DFT results

crystal; symmetry; case; method; remark; result
Rh2Pt7; P-31m; Ni substituting for Pt (next to 6 Pt and 6 Rh), 1 in 21; r²SCAN; doubtful; "density of states within about 0.4 eV of the Fermi energy 1.249 states/eV per atom; total spin magnetic moment of the cell 13.45 Bohr magnetons"
MgHfPtZn; No. 216; substitutional aluminum impurity at the platinum site (Al_Pt), 25% Al-doped; optB88-vdW; -; density of states within about 0.4 eV of the Fermi energy 0.354 states/eV per atom
Ca2RhPdSn4; Amm2; neutral Ca-on-Rh antisite, 32-atom cell; HSEsol; -; density of states within about 0.4 eV of the Fermi energy 0.333 states/eV per atom
CaRhAl11; P-1; -; HISS+SOC; -; density of states within about 0.4 eV of the Fermi energy 0.297 states/eV per atom